Simulation summary

* ThCa2Si8O20 in #97: r²SCAN static relative permittivity 6.8
* Cr2NiBaO8 in #148: r²SCAN+U and HSE06 static relative permittivity 8.7
* normal spinel Mg2TiO4 in Fd-3m: r²SCAN static relative permittivity 9.6; vs expt.: static permittivity = 14.51 (ceramic, microwave frequency)
* Zn4Te3Se in #215: r²SCAN and r²SCAN+rVV10 static relative permittivity 10.2